DFT results

a-InGaZnO4 (low density, 5.24 g/cc), O atom (bonded to 3 In and 1 Zn; to 2 In and 1 Zn without the defect; 3.87 Å from the defect) at interstitial H (charge -1; as a hydroxyl; nearest metals In at 2.5 Å, In at 2.7 Å, Zn at 2.8 Å, In at 2.8 Å and In at 3.1 Å) by HSE06 on r2SCAN geometries (remark: such values missed their lab check; a learned potential made the glass; metals trap two of the electrons, and in HSE06 such forms are almost never as stable as charge +1; includes a lasting rearrangement of the glass) => ¹⁷O quadrupolar coupling constant C_Q -2.08 MHz